Simulation summary

DFT-r2SCAN gives intermetallic Ba₂Pt₄InSn (No. 164) a resistivity × MFP, worst axis of 196 ×10⁻¹⁶ Ω m². DFT-r2SCAN predicts that gallium tin sulfide (GaSnS₂) (No. 140) has an elastic stiffness constant C11 of 68.2 GPa, an elastic stiffness constant C12 of 29.8 GPa, an elastic stiffness constant C13 of 17.8 GPa, an elastic stiffness constant C33 of 115 GPa, an elastic stiffness constant C44 of 9.6 GPa and an elastic stiffness constant C66 of 4.2 GPa. DFT-r2SCAN predicts that silver palladium rhodium fluoride (AgPdRhF₆) (No. 102) has a crystal density of 5.63 g/cm3. r2SCAN+rVV10 gives barium iridium antimonide (Ba₅IrSb₂) (No. 62) an average QTAIM charge of Ba of 1.13 e, an average QTAIM charge of Ir of -1.97 e and an average QTAIM charge of Sb of -1.85 e. r2SCAN+rVV10 predicts that Na2LaAcTe4 (P2/m) has an E(VB) − E(VB−1) of 0.02 eV. r2SCAN+rVV10 shifted to the HSE06 gap gives strontium lead telluride (Sr₃PbTe₄) (No. 47) a calculated onset energy in excess of the band gap E_g of 0.00 eV, an absorption threshold for vertical transitions at α = 10 μm⁻¹ of 2.27 eV, a 589 nm absorption coefficient due to k-conserving transitions of 0.00 per μm and a theoretical maximum power conversion efficiency of a 0.5 μm thick solar cell from direct absorption of 18.9 %. DFT-r2SCAN predicts that intermetallic Y₃In (No. 71) has a Fermi-level density of states of 0.84 per eV per atom. DFT-r2SCAN predicts that intermetallic LaPdPt₂ (No. 123) has an intraband plasma frequency of 4.98 eV, a r.m.s. Fermi speed of 7.65 ×10⁵ m/s, an electrical resistivity times electron MFP of 15.7 ×10⁻¹⁶ Ω m², a smallest intraband plasma frequency of 4.32 eV, a ħω_p (max) of 5.28 eV and a ρλ product along the best axis of 14.0 ×10⁻¹⁶ Ω m².